Compound; Symmetry; Case; Theory; ⟨d_NN⟩ [angstrom]; Film thickness t from the outermost nuclear positions [angstrom]; Separation of the closest pair of atoms [angstrom]
Co1 Fe5 Pt4; Pmmm, no. 47; (110) surface plane, 6.5 Å thick layer; PBEsol; 2.544; 4.317; 2.427